crystal  case  functional  remark  ΔEB(Zr 3d) relative to the same atom in the defect-free system [eV]
a-ZrO2 on a-Al2O3  Zr atom (bonded to 7 O at 2.06 to 2.28 Å; 3.3 Å from the defect's centre; 4.9 Å into the amorphous ZrO2 from the other interface) at interstitial H (charge +1; 5.1 Å into the amorphous ZrO2 from the interface) in a stack  r²SCAN ΔSCF on HSE06 geometries  atoms' shifts narrowly missed their lab check; one small model of the interface; includes a wider rearrangement of the stack  0.06
a-ZrO2 on a-SiO2  Zr atom (bonded to 5 O at 1.94 to 2.24 Å and 1 Si at 2.88 Å; 2.0 Å from the defect's centre; 1.3 Å into the amorphous ZrO2 from the interface) at an O vacancy (charge 0; 0.3 Å into the amorphous ZrO2 from the interface) in a stack  HSE06 ΔSCF  atoms' shifts narrowly missed their lab check; one small model of the interface  -0.32